r2SCAN meta-GGA run on tetragonal Ba-Mg-Pt-Zn compound BaMgPt2Zn (space group I-4m2) finished: unit-cell edge length a = 4.307 Å, lattice parameter c = 11.66 Å